According to r2SCAN+rVV10, orthorhombic Te3 V1 (space group Cmcm) has a shear modulus of 27.0 GPa, a Young's modulus of elasticity of 66.1 GPa, a Poisson's coefficient ν of 0.22, a density of 7.14 g/cm3, a hydrostatic bulk modulus of 31.2 GPa and a universal anisotropy index A^U of 3.0.

According to r²SCAN, YAu2Zn5 (space group Immm) has a shear modulus of 30.0 GPa, a Young's modulus of elasticity of 81.7 GPa, a Poisson's coefficient ν of 0.36, a density of 9.56 g/cm3, a hydrostatic bulk modulus of 94.6 GPa and a universal anisotropy index A^U of 1.2.

According to r²SCAN, SrRuAsF (space group P4/nmm) has a shear modulus of 44.9 GPa, a Young's modulus of elasticity of 114 GPa, a Poisson's coefficient ν of 0.27, a density of 6.40 g/cm3, a hydrostatic bulk modulus of 80.7 GPa and a universal anisotropy index A^U of 0.48.

At the r²SCAN level, hexagonal Ge1 N2 Zr3 (space group P6_3/mmc) shows a shear modulus of 102 GPa, a Young's modulus of elasticity of 260 GPa, a Poisson's coefficient ν of 0.28, a density of 7.14 g/cm3, a hydrostatic bulk modulus of 193 GPa and a universal anisotropy index A^U of 0.14.